First-principles data

Calculations on the MgTi₂N₃(010) surface (space group Pnma) with DFT (r2SCAN) yield an electron work function of 3.00 eV.
With DFT (r2SCAN), we obtain for the (116) surface of LiY4Zn3 (space group I4/mmm) an electron work function of 3.29 eV.
With r2SCAN+rVV10, we obtain for the ScPd(110) surface (space group Pm-3m) an electron work function of 3.70 eV.
Calculations on the CaAg₅In(111) surface (space group Pnma) with DFT (r2SCAN) yield an electron work function of 3.50 eV.
With DFT (r2SCAN), we obtain for the Y₃Tl(0001) surface (space group P6₃/mmc) an electron work function of 3.54 eV.
With DFT (r2SCAN), we obtain for the Pd₃Tl₂Se₂(0001) surface (space group R-3m) an electron work function of 4.55 eV.
Calculations on the LaMn₂Ge₂(001) surface (space group I4/mmm) with DFT (r2SCAN) yield an electron work function of 2.56 eV.
With DFT (r2SCAN), we obtain for the CaMgAl(031) surface (space group Imma) an electron work function of 3.18 eV.
Calculations on the Zr₂S₃(013) surface (space group Fddd) with DFT (r2SCAN) yield an electron work function of 3.97 eV.
Calculations on the LaPt₅(10-10) surface (space group P6/mmm) with DFT (r2SCAN) yield an electron work function of 3.25 eV.
With DFT (r2SCAN), we obtain for the (11-21) surface of LuRu3B2 (space group P6/mmm) an electron work function of 4.31 eV.
With DFT (r2SCAN), we obtain for the Mg₅Al₂(101) surface (space group Ibam) an electron work function of 3.87 eV.